First-principles data

FeIr [P4/nmm] / r2SCAN / magnetic moment: 0.00 μ_B/atom
tetragonal SnCdAg2Se4 [P-42m, No. 111] / r2SCAN / magnetic moment: 0.00 μ_B/atom
monoclinic In3O4 [C2/m, No. 12] / r2SCAN / magnetic moment: 0.00 μ_B/atom
monoclinic Ag5S3 [P2_1/c, No. 14] / r²SCAN+rVV10 / magnetic moment: 0.00 μ_B/atom